First-principles data

One impact of a neutral 25 eV F atom on restructured form of amorphous SiO2 with F (at normal incidence, lateral offsets 0.56 Å from F (1.4 Å down from the top) and 0.92 Å from Si (2.3 Å down from the top), surface at 0 K) was studied in r2SCAN molecular dynamics (remark: not checked against measurements; the slab is thin for this impact; one trajectory, not a mean; a learned potential made the glass), where its kinetic energy of the O ejected from the back equals 0.84 eV and its exit angle of the O ejected from the back (from the normal) equals 44 degrees.